Computed values

## AlTa₄P (space group #124)
r2SCAN results
mean Ta Bader volume: 17.0 Å³
mean Al Bader volume: 14.0 Å³
mean P Bader volume: 15.7 Å³